NiO (space group R-3m), Re dopant on a Ni site, 1 in 14 by MGGAC (remark: doubtful) → max. atomic spin moment ms 1.664 μB
In2Ga2N3As (space group R3m), neutral N monovacancy (next to 1 Ga), 32-atom cell, from the pure elements by HSE (remark: doubtful: it includes the strain energy of another functional's geometry) → defect formation enthalpy ΔHf 1.65 eV
ordered CdS0.75Se0.25 (space group P-4m2), neutral Cd monovacancy (next to 2 S and 2 Se), 32-atom cell by r²SCAN (remark: doubtful: the moment doesn't fit the electron count, so bands are partly filled on this k-mesh) → computed widest band gap in the vicinity of the Fermi level 1.328 eV, computed HOMO-LUMO gap 0.000 eV
Pt6GaGe (space group I-42m) by r²SCAN → lattice parameter along the a axis 5.519 angstrom, unit-cell parameter c 7.956 angstrom
orthorhombic Cu2GeSe3 (space group Imm2), Mn dopant on a Cu site, 1 in 10 by GGA-PBEsol (remark: doubtful: it relaxed to a cell whose proportions differ from the given one's by over 8%) → density of states N(E) averaged over approximately EF ± 0.4 eV 0.214 states/eV per atom, spin polarization near the Fermi level -5.67 %, net spin magnetic moment per cell 4.667 μB, max. atomic spin moment ms 3.999 μB
Co3Ag (space group P-6m2), Zn dopant on an Ag site, 1 in 9 by r²SCAN (remark: doubtful: the cells may differ in a second way, such as a distortion that only some of them made, so their differences needn't come from the stated change) → substitution energy E_sub -1.08 eV
PdPt2Sb2 (space group R-3m), Ga dopant on a Sb site, 1 in 14 by GGA-PBEsol (remark: doubtful) → substitution energy E_sub 0.11 eV
MoO2Cl2, H dopant on an O site (site 2 of 2) in a sheet, 1 in 8 by HSEsol → conduction band minimum below the vacuum level 5.64 eV
CaMg4Au2 (001) surface (space group P4_2/mnm), 4.4 Å film by HSE → computed band-gap energy 0.00 eV
Mg3Pd4Al2 (0001) surface (space group P-3m1), 8.4 Å film by HSE03 → work function φ 3.25 eV
BaLa3 (space group P4/mmm) by PET-OMAD-S (machine-learned potential) (remark: doubtful: it relaxed to a cell whose proportions differ from the given one's by over 8%) → V/N 38.5 Å³/atom
Ba2HgO2Br2 (010) surface (space group C2/m), 10.6 Å film by r²SCAN → surface energy 0.49 J/m²
YTaN2 (11-20) surface (space group P6_3/mmc), 7.9 Å film by r²SCAN → work function φ 3.25 eV
Co2Ni2InSnSb2 (space group Pmm2) by AM05 → density of states N(E) averaged over approximately EF ± 0.4 eV 0.775 states/eV per atom
Ti2Pt2NiCuAl2 (space group P-4m2), Ag dopant on a Ni site, 1 in 4 by vdW-DF-cx (remark: doubtful: it includes the strain energy of another functional's geometry) → substitution energy E_sub 0.93 eV
Ta3Ni (space group Pm-3n), Co substituting for Ni, 1 in 8 by DFT-LDA (remark: doubtful: it includes the strain energy of another functional's geometry) → substitution energy E_sub -0.17 eV
Ru2Ir3Co2 (space group C2/m), (100) surface, 13.0 Å film by r²SCAN → magnetic moment 0.59 μB per atom
Mg3Hf2TaN6 (space group C2/m) by r²SCAN+SOC → density of states N(E) averaged over approximately EF ± 0.4 eV 0.161 states/eV per atom
K2SCl4Br2 (101) surface (space group I4/m), 11.3 Å film by SevenNet-l3i5 (machine-learned potential) → surface energy 0.02 J/m²
PbTi3O7 (space group P2_1/m), Zr dopant on a Ti site (site 3 of 3), 1 in 12 by GGA-PBEsol → substitution energy E_sub -0.63 eV
cubic pyrochlore Ca2Nb2O7 by GAM → computed widest band gap in the vicinity of the Fermi level 1.518 eV, computed HOMO-LUMO gap 1.518 eV; vs lab value: Ca2Nb2O7 (phase not stated): band gap = 4.3 eV (powder)
FeAg5PdCu2 (space group Fmm2) by MACE-MPA-0 (machine-learned potential) → arithmetic mean of the Voigt and Reuss shear moduli 34.83 GPa, E_VRH 93.76 GPa, highest Gamma-point phonon wavenumber of the calculated cell 196.8 cm-1, energy relative to the composition-weighted average of FePd6Cu2 and FeAg6Cu2 in their Fmmm forms -19.81 meV/atom, Poisson's ratio νH in the Hill approximation 0.346, longitudinal wave speed cL in a polycrystal 3.917 km s⁻¹
Hf2VPtSe6Te2 (space group Pm) by mTASK → density of states N(E) averaged over approximately EF ± 0.4 eV 0.289 states/eV per atom, spin polarization near the Fermi level 45.35 %, max. atomic spin moment ms 2.052 μB
BaB6 (space group Pm-3m) by rev-vdW-DF2 → computed HOMO-LUMO gap 0.000 eV
LaSc5Al4 (101) surface (space group P4/mmm), 13.2 Å film by GGA-PBEsol → density of states N(E) averaged over approximately EF ± 0.2 eV 0.895 states/eV per atom
Tl5In3Te4 (space group P3m1) by GGA-PBEsol → V/N 32.2 Å³/atom
AuGa (space group Pnma), Si dopant on a Ga site, 6.25% Si by TPSS → density of states N(E) averaged over approximately EF ± 0.4 eV 0.280 states/eV per atom
Y7TaIr6Au2 (space group I4mm), close pair by MS-PBEl (remark: doubtful: it includes the strain energy of another functional's geometry) → energy change ΔE on forming the pair from isolated defects -0.738 eV
ScPd2Cu (space group I4/mmm), (100) surface, 6.0 Å film by DFT-LDA (remark: doubtful) → work function φ 4.09 eV
Mn8GaGe3 (space group Amm2) by SevenNet-l3i5 (machine-learned potential) (remark: doubtful: it relaxed to a cell whose proportions differ from the given one's by over 8%) → formation enthalpy -0.10 eV per atom
ordered Ge0.125Si0.875 (space group P1), Al dopant on a Si site (site 6 of 14), 1 in 28 by r²SCAN (remark: doubtful) → substitution energy E_sub 0.74 eV
BaIrP (space group P213), S substituting for P, 1 in 8 by PET-OMat-S (machine-learned potential) → substitution energy E_sub 0.20 eV